{"compound": "tetragonal ordered Ba0.5Ca0.5B2C2", "space_group": "No. 127", "method": "HSE", "calculated band gap [eV]": 0.0}